Simulation summary

With PBEsol, we obtain for monoclinic La4B2N5 in C2/m, #12 (ε_[100] = +0.8%, uniaxial) a longest distance from La to its first shell of neighbours of 2.994 Å and a mean transverse strain of -0.217 %.

Calculations on triclinic LaYSiGeO7 in P1, #1 (biaxially strained by +1.2% in the (010) plane) with PBEsol yield a longest distance from La to its first shell of neighbours of 2.574 Å and a strain normal to the (010) plane of -1.164 %.

With PBEsol, we obtain for monoclinic V2La2O9 in C2/m, #12 (at a pressure of 5 GPa) a longest distance from La to its first shell of neighbours of 2.605 Å and a change in volume of -3.424 %.

With r2SCAN, we obtain for orthorhombic AuLaCaSi3 in Amm2, #38 (biaxially strained by -1.5% in the (001) plane) a longest distance from La to its first shell of neighbours of 3.311 Å and a strain normal to the (001) plane of 0.886 %.

With PBEsol, we obtain for orthorhombic Cu3LaBa2O7 in Pmmm, #47 (ε_[001] = +1%, uniaxial) a longest distance from La to its first shell of neighbours of 2.501 Å.

Calculations on monoclinic LaAu3SiAl in P2/m, #10 (ε_[100] = -1.5%, uniaxial) with PBE yield a longest distance from La to its first shell of neighbours of 3.636 Å and a mean transverse strain of 0.487 %.

With PBE, we obtain for orthorhombic ScLaO3 a longest distance from La to its first shell of neighbours of 2.911 Å.

With PBEsol, we obtain for monoclinic TiLa2CaO6 in P21/c, #14 (ε_[010] = -0.75%, uniaxial) a longest distance from La to its first shell of neighbours of 2.941 Å and a mean transverse strain of 0.254 %.

With PBE, we obtain for LaGaO3 in Imma (-0.75% uniaxial strain along [001]) a longest distance from La to its first shell of neighbours of 2.512 Å and a mean transverse strain of 0.238 %.

Calculations on α-La2S3 (biaxially strained by +1.5% in the (001) plane) with LDA yield a longest distance from La to its first shell of neighbours of 3.132 Å and a strain normal to the (001) plane of -1.268 %.

Calculations on orthorhombic Zn2La in Imma, #74 with r2SCAN yield a longest distance from La to its first shell of neighbours of 3.869 Å.